Q: What does HSE06 on r²SCAN geometries give for a Ga atom (bonded to 4 O; 3.61 Å from the defect) at an O vacancy (charge 0; the missing O was bonded to 2 In and 1 Zn; nearest metals In at 1.8 Å, Zn at 2.1 Å, In at 2.5 Å, Ga at 3.1 Å and Ga at 3.6 Å) in underdense amorphous InGaZnO4 of density 5.24 g/cm³ (remark: such values missed their lab check; a learned potential made the glass)?
A: The nuclear quadrupole coupling constant C_Q of ⁷¹Ga is 19.0 MHz.

Task: estimate the r2SCAN result for a Ga atom (bonded to 4 O at 1.83 to 1.93 Å) in amorphous Ga-Zn mixed oxide with a molar Ga-to-Zn ratio of 1:5 (defect-free, quenched sample 1) (remark: such values missed their lab check; a learned potential made the glass; the sign means little, as η is near 1).
Answer: nuclear quadrupole coupling constant C_Q of ⁷¹Ga 13.6 MHz and η_Q 0.90

Q: What does HSE06 on r²SCAN geometries give for a Ga atom (bonded to 5 O; 3.32 Å from the defect) at an O vacancy holding one H (charge -1; as H on metal; the missing O was bonded to 3 Ga; nearest metals Ga at 1.1 Å, Ga at 1.6 Å, Ga at 2.5 Å, Ga at 3.1 Å and Ga at 3.4 Å) in amorphous form of Ga2O3 (remark: such values missed their lab check; a learned potential made the glass; metals trap two of the electrons, and in HSE06 such forms are almost never as stable as charge +1)?
A: The nuclear quadrupole coupling constant C_Q of ⁷¹Ga is -15.4 MHz.

Q: What does LAK on r²SCAN geometries give for a Ga atom (bonded to 4 O; 2.97 Å from the defect) at interstitial H (charge -1; as a hydroxyl; nearest metals In at 2.5 Å, In at 2.6 Å, In at 2.8 Å, Zn at 2.8 Å and Ga at 3.0 Å) in amorphous In-Ga-Zn oxide (In:Ga:Zn = 1:1:2) (remark: such values missed their lab check; a learned potential made the glass; metals trap two of the electrons, and in HSE06 such forms are almost never as stable as charge +1; includes a lasting rearrangement of the glass)?
A: The nuclear quadrupole coupling constant C_Q of ⁷¹Ga is -8.3 MHz.

Q: What does HSE06 on r²SCAN geometries give for a Ga atom (neighbours O at 1.84, 1.91, 2.07 and 2.20 Å; H at 1.68 Å; nearest metal Zn at 2.91 Å; 1.68 Å from the defect) at an O vacancy holding one H (charge +1; as H on metal; the missing O was bonded to 1 In, 1 Ga and 1 Zn; nearest metals Ga at 1.8 Å, Zn at 1.9 Å, In at 2.2 Å, In at 3.5 Å and Ga at 3.5 Å) in amorphous multicomponent oxide with In, Ga and Zn cations in a mole ratio of 2:1:2 (remark: such values missed their lab check; a learned potential made the glass)?
A: The nuclear quadrupole coupling constant C_Q of ⁷¹Ga is -20.8 MHz and the η_Q is 0.81.

Q: What does LAK on r²SCAN geometries give for a Ga atom (with a share of the trapped electrons; neighbours O at 1.88, 1.92 and 1.93 Å; nearest metal Ga at 2.57 Å; 1.58 Å from the defect) at an O vacancy (charge 0; the missing O was bonded to 3 Ga; nearest metals Ga at 1.6 Å, Ga at 1.7 Å, Ga at 2.4 Å, Ga at 2.8 Å and Zn at 3.1 Å) in amorphous Ga-Zn oxide (Ga:Zn = 2:1) (remark: such values missed their lab check; a learned potential made the glass; includes a lasting rearrangement of the glass)?
A: The nuclear quadrupole coupling constant C_Q of ⁷¹Ga is -14.9 MHz and the η_Q is 0.23.

Task: estimate the HSE06 on r²SCAN geometries result for a Ga atom (bonded to 5 O; 3.19 Å from the defect) at an O vacancy holding two H (charge +2; as one H on metal and a hydroxyl; the missing O was bonded to 2 Ga and 2 Zn; nearest metals Ga at 1.8 Å, Zn at 2.2 Å, Ga at 2.3 Å, Zn at 2.5 Å and Ga at 3.2 Å) in amorphous Ga-Zn mixed oxide with a molar Ga-to-Zn ratio of 5:1 (remark: such values missed their lab check; a learned potential made the glass).
Answer: nuclear quadrupole coupling constant C_Q of ⁷¹Ga -20.0 MHz

Task: estimate the r²SCAN with semicore states result for a Ga atom (bonded to 5 O at 1.88 to 2.04 Å) (the higher in coupling of 2 such) in amorphous multicomponent oxide with In, Ga and Zn cations in a mole ratio of 1:2:1 (defect-free, quenched sample 4) (remark: such values missed their lab check; a learned potential made the glass).
Answer: nuclear quadrupole coupling constant C_Q of ⁷¹Ga 16.3 MHz

Q: What does HSE06 on r²SCAN geometries give for a Ga atom (bonded to 4 O at 1.80 to 1.86 Å) in amorphous In-Ga mixed oxide with a molar In-to-Ga ratio of 1:2 (defect-free, quenched sample 2) (remark: such values missed their lab check; a learned potential made the glass)?
A: The nuclear quadrupole coupling constant C_Q of ⁷¹Ga is 18.6 MHz.

Task: estimate the LAK on r²SCAN geometries result for a Ga atom (bonded to 5 O at 1.83 to 2.18 Å) in amorphous multicomponent oxide with In, Ga and Zn cations in a mole ratio of 1:4:1 (defect-free, quenched sample 1) (remark: such values missed their lab check; a learned potential made the glass).
Answer: nuclear quadrupole coupling constant C_Q of ⁷¹Ga -24.5 MHz

Q: What does HSE06 on r²SCAN geometries give for a Ga atom (bonded to 4 O; 3.35 Å from the defect) at an O vacancy holding one H (charge +1; as H on metal; the missing O was bonded to 2 In and 2 Ga; nearest metals Ga at 2.0 Å, In at 2.1 Å, Ga at 2.3 Å, In at 2.7 Å and Ga at 3.3 Å) in amorphous In-Ga mixed oxide with a molar In-to-Ga ratio of 3:1 (remark: such values missed their lab check; a learned potential made the glass; the sign means little, as η is near 1)?
A: The nuclear quadrupole coupling constant C_Q of ⁷¹Ga is -12.2 MHz.

Task: estimate the HSE06 on r²SCAN geometries result for a Ga atom (with a share of the trapped electrons; neighbours O at 1.88, 1.94, 1.95 and 1.99 Å; nearest metal Ga at 2.81 Å; 2.07 Å from the defect) at an O vacancy holding one H (charge -1; as H on metal; the missing O was bonded to 1 In and 3 Ga; nearest metals Ga at 1.5 Å, Ga at 2.1 Å, Ga at 2.1 Å, In at 2.3 Å and In at 3.5 Å) in amorphous In-Ga oxide (In:Ga = 1:5) (remark: such values missed their lab check; a learned potential made the glass; metals trap two of the electrons, and in HSE06 such forms are almost never as stable as charge +1).
Answer: nuclear quadrupole coupling constant C_Q of ⁷¹Ga -6.4 MHz and η_Q 0.84

Q: What does r2SCAN give for a Ga atom (bonded to 5 O; 2.38 Å from the defect) at interstitial H (charge -1; as a hydroxyl; nearest metals Ga at 2.4 Å, Zn at 2.6 Å, Zn at 2.6 Å, In at 2.8 Å and Ga at 2.9 Å) in amorphous multicomponent oxide with In, Ga and Zn cations in a mole ratio of 2:2:1 (remark: such values missed their lab check; a learned potential made the glass; it may ionize in a larger cell; metals trap two of the electrons, and in HSE06 such forms are almost never as stable as charge +1)?
A: The nuclear quadrupole coupling constant C_Q of ⁷¹Ga is 17.0 MHz and the η_Q is 0.61.

Q: What does LAK on r²SCAN geometries give for a Ga atom (bonded to 5 O at 1.84 to 2.10 Å) in amorphous multicomponent oxide with In, Ga and Zn cations in a mole ratio of 2:3:1 (defect-free, quenched sample 2) (remark: such values missed their lab check; a learned potential made the glass)?
A: The nuclear quadrupole coupling constant C_Q of ⁷¹Ga is -22.9 MHz.

Q: What does HSE06 on r²SCAN geometries give for a Ga atom (bonded to 6 O; 2.57 Å from the defect) at interstitial H (charge +1; as a hydroxyl; nearest metals Zn at 2.4 Å, Zn at 2.5 Å, Ga at 2.6 Å, Zn at 2.7 Å and In at 2.7 Å) in amorphous multicomponent oxide with In, Ga and Zn cations in a mole ratio of 1:3:2 (remark: such values missed their lab check; a learned potential made the glass)?
A: The nuclear quadrupole coupling constant C_Q of ⁷¹Ga is 26.9 MHz.

Task: estimate the r2SCAN result for a Ga atom (bonded to 4 O; 3.97 Å from the defect) (the higher in coupling of 2 such) at an O vacancy holding one H (charge -1; as H on metal; the missing O was bonded to 4 Zn; nearest metals Zn at 1.5 Å, Zn at 1.7 Å, In at 2.1 Å, Zn at 2.7 Å and Zn at 3.3 Å) in amorphous In-Ga-Zn oxide (In:Ga:Zn = 1:1:4) (remark: such values missed their lab check; a learned potential made the glass; it may ionize in a larger cell; metals trap two of the electrons, and in HSE06 such forms are almost never as stable as charge +1).
Answer: nuclear quadrupole coupling constant C_Q of ⁷¹Ga 15.1 MHz and η_Q 0.56

Task: estimate the LAK on r²SCAN geometries result for a Ga atom (with a share of the trapped electrons; neighbours O at 1.92, 1.93 and 1.99 Å; nearest metal In at 2.96 Å; 1.58 Å from the defect) at an O vacancy (charge 0; the missing O was bonded to 2 In and 1 Ga; nearest metals Ga at 1.6 Å, In at 1.9 Å, In at 2.6 Å, In at 3.5 Å and In at 3.7 Å) in amorphous In-Ga-Zn oxide (In:Ga:Zn = 3:1:1) (remark: such values missed their lab check; a learned potential made the glass; it may ionize in a larger cell).
Answer: nuclear quadrupole coupling constant C_Q of ⁷¹Ga 14.6 MHz and η_Q 0.77

Task: estimate the LAK on r²SCAN geometries result for a Ga atom (bonded to 4 O; 3.72 Å from the defect) at an O vacancy (charge +2; the missing O was bonded to 2 Ga and 2 Zn; nearest metals Ga at 1.8 Å, Ga at 2.4 Å, Zn at 2.5 Å, Zn at 2.8 Å and Zn at 2.8 Å) in amorphous Ga-Zn mixed oxide with a molar Ga-to-Zn ratio of 1:1 (remark: such values missed their lab check; a learned potential made the glass; includes a lasting rearrangement of the glass).
Answer: nuclear quadrupole coupling constant C_Q of ⁷¹Ga -17.7 MHz

Task: estimate the LAK on r²SCAN geometries result for a Ga atom (bonded to 4 O; 2.94 Å from the defect) at interstitial H (charge -1; as a hydroxyl; nearest metals Ga at 2.4 Å, In at 2.6 Å, In at 2.7 Å, Ga at 2.8 Å and Ga at 2.9 Å) in amorphous In-Ga mixed oxide with a molar In-to-Ga ratio of 1:1 (remark: such values missed their lab check; a learned potential made the glass; the structure isn't a minimum in HSE06; metals trap two of the electrons, and in HSE06 such forms are almost never as stable as charge +1; includes a lasting rearrangement of the glass).
Answer: nuclear quadrupole coupling constant C_Q of ⁷¹Ga 16.1 MHz

Q: What does LAK on r²SCAN geometries give for a Ga atom (bonded to 4 O; 3.63 Å from the defect) at interstitial H (charge -1; as H on metal; nearest metals Zn at 1.6 Å, Zn at 1.7 Å, In at 2.7 Å, In at 3.4 Å and Ga at 3.6 Å) in amorphous In-Ga-Zn oxide (In:Ga:Zn = 5:1:6) (remark: such values missed their lab check; a learned potential made the glass; usually not the lowest form at this charge; includes a lasting rearrangement of the glass; the sign means little, as η is near 1)?
A: The nuclear quadrupole coupling constant C_Q of ⁷¹Ga is -17.2 MHz.

Task: estimate the LAK on r²SCAN geometries result for a Ga atom (bonded to 4 O at 1.80 to 1.92 Å) in amorphous multicomponent oxide with In, Ga and Zn cations in a mole ratio of 5:1:3 (defect-free, quenched sample 1) (remark: such values missed their lab check; a learned potential made the glass).
Answer: nuclear quadrupole coupling constant C_Q of ⁷¹Ga -19.1 MHz

Q: What does r²SCAN with semicore states give for a Ga atom (bonded to 4 O at 1.82 to 1.91 Å) in amorphous Ga-Zn mixed oxide with a molar Ga-to-Zn ratio of 1:2 (defect-free, quenched sample 2) (remark: such values missed their lab check; a learned potential made the glass)?
A: The nuclear quadrupole coupling constant C_Q of ⁷¹Ga is 25.2 MHz.

Q: What does r2SCAN give for a Ga atom (bonded to 5 O; 2.45 Å from the defect) at interstitial H (charge -1; as a hydroxyl; nearest metals Ga at 2.4 Å, Zn at 2.5 Å, Zn at 2.5 Å, In at 2.5 Å and Zn at 2.6 Å) in amorphous multicomponent oxide with In, Ga and Zn cations in a mole ratio of 2:1:3 (remark: such values missed their lab check; a learned potential made the glass; it may ionize in a larger cell; metals trap two of the electrons, and in HSE06 such forms are almost never as stable as charge +1; includes a lasting rearrangement of the glass)?
A: The nuclear quadrupole coupling constant C_Q of ⁷¹Ga is -24.4 MHz and the η_Q is 0.55.